Computed values

Formula & Space group & Case & Theory & Remark & Result & expt. \\
\hline
hafnium selenide (HfSe2) & - & ultrathin sheet & rSCAN & - & conduction band minimum below the vacuum level 5.53 eV & - \\
Cd1 Cu2 K2 Mn1 S4 & P-4m2 & 2/2 SL & DFT (PBEsol) & - & crystallographic density D_x 4.035 g/cc; mean nearest-neighbour distance 2.631 angstrom; cell length a 3.943 angstrom; lattice parameter c 26.52 angstrom; average distance from Mn to its 4 nearest neighbors 2.397 angstrom; average distance from Cd to its 4 nearest neighbors 2.509 angstrom & - \\
ordered In0.5Ga0.5Te & - & ultrathin sheet, bilayer, 0° twist, Te at the hollow site & PBE+D3(BJ) & doubtful & valence band maximum below the vacuum level 4.81 eV & - \\
Hf1 S1 Te1 & - & ultrathin sheet, parallel-stacked bilayer, S on top of Te & r2SCAN meta-GGA & - & conduction band minimum below the vacuum level 5.25 eV & - \\
ordered Hf0.5Ti0.5GeSi & P2 & 2/2 SL & PET-OMat-S (machine-learned potential) & - & mean atomic volume 16.2 A^3/atom & - \\
NaCuIn2I8 & P3m1 & 1 + 1 superlattice & DFT-LDA & doubtful: it includes the strain energy of another functional's geometry & ΔE_f -0.73 eV per atom & - \\
ordered Al0.5Ga0.5P0.5As0.5 & P-4m2 & 2/2 SL & GLLB-SC & - & theoretical energy gap 2.11 eV & - \\
titanium selenide (TiSe2) & - & ultrathin sheet, 180°-twisted bilayer, Se-on-Ti stacking & optB88-vdW & doubtful & vacuum work function 5.66 eV & - \\
Sb2SeTe2 & - & sheet & PBE+D3 & - & theoretical lowest direct band-gap energy E_dir 0.894 eV & - \\
sodium lanthanum tin oxide (NaLaSn2O6) & P4/mmm & - & SevenNet-l3i5 (machine-learned potential) & - & ΔE_f -2.08 eV per atom & - \\
KNaLi2Te2 & Pccm & 2 + 2 superlattice & DFT-LDA & doubtful: it includes the strain energy of another functional's geometry & ΔE_f -1.06 eV per atom & - \\
2H-WSe2 & P63/mmc & - & PBE+D3(BJ) & - & ε_s 13.3 & static permittivity 16 (in the basal plane) \\
Bi2 Ge1 Te4 & - & ultrathin sheet & PET-OMat-S (machine-learned potential) & doubtful: it includes the strain energy of another functional's geometry & ΔE_f -0.18 eV per atom & - \\
barium tantalum oxide (BaTaO3) & Pm-3m & - & DFT-LDA & doubtful & density of states within about 0.4 eV of the Fermi energy 0.228 states/eV per atom & - \\
thallium lead iodide (TlPbI3) & Cmcm & - & DFT-LDA & doubtful: it includes the strain energy of another functional's geometry & ΔE_f -0.87 eV per atom & - \\
N6 Nb1 Ti2 W1 Zr2 & P3m1 & 2/2 SL & r2SCAN meta-GGA & - & ΔE_f -1.44 eV per atom & - \\